CaNiIn2 (space group Cmcm, #63) by DFT-r2SCAN → volume 21.3 Å³/atom
double perovskite Sr2CaMoO6, substitutional tantalum impurity at the molybdenum site (Ta_Mo), 1 in every 4 substituted by r2SCAN+D3(BJ)-ATM → net spin moment of the cell 1 μB, largest spin moment on one atom 0.194 μB
Zr2Pd9Ge (space group P4/mmm), Nb substituting for Zr, 1 in 4 by TM (remark: doubtful: the average over energy may be far from the value at the Fermi level itself, and can even change the other way) → density of states within about 0.4 eV of the Fermi level 0.362 states/eV per atom
CaAuIn2 (space group Cmcm, #63) by DFT-HSE06 (remark: doubtful) → density of states within about 0.2 eV of the Fermi level 0.272 states/eV per atom
K3Cu2F7 (space group I4/mmm, #139), neutral missing potassium atom (v_K) (12-fold site), vs. pure elements, 24 atoms/cell by r2SCAN+rVV10 → formation energy 4.74 eV
double perovskite Ba2CaTeO6 (110), slab thickness = 11.8 Å by BLYP → ionization energy 5.14 eV
NbIn (space group I4/mmm, #139), substitutional gallium impurity at the indium site (Ga_In), 1 in every 12 substituted by DFT-HSE06 (remark: doubtful: the cells may differ in a second way, such as a distortion that only some of them made, so their differences needn't come from the stated change) → substitution energy -0.28 eV
SrCa2Ir (space group Cmcm), neutral Ca-on-Sr antisite, 24-atom cell, from the pure elements by DFT (LDA) (remark: doubtful: it includes the strain energy of another functional's geometry) → formation energy 0.08 eV
Sc5Pt4Ga (space group P4/mmm, #123) by DFT-r2SCAN → formation energy -1.20 eV/atom
V3Te2 (space group I4/mmm, #139) by HSE06+D3(BJ) → density of states within about 0.2 eV of the Fermi level 0.556 states/eV per atom
PdNi2Sn4 (space group C2/m), (110) surface, 7.8 Å film by DFT-HSE06 (remark: doubtful: it includes the strain energy of another functional's geometry) → surface energy 1.11 J/m2
MgPb2Se3 (space group P-3m1, #164), substitutional sulfur impurity at the selenium site (S_Se) (site 3 of 4), 1 in every 18 substituted by DFT-r2SCAN → lattice constant a 4.177 Å, lattice constant c 20.89 Å, mean distance from the doped site to its 6 nearest neighbours 2.986 Å, change in volume per atom -0.574 %